{"formula": "RuO4 adsorbed on Ru(0001)", "xc": "rev-vdW-DF2", "remark": "some starts fell apart, so it may be short-lived", "ΔE_ZPE,ads [eV]": -0.04, "net atoms-in-molecules (AIM) charge of the adsorbate [e]": -2.16, "ΔΦ_ads at an area of 1.02 nm² per adsorbate [eV]": 0.13, "highest adsorbate normal-mode frequency (harmonic approximation) [cm⁻¹]": 652}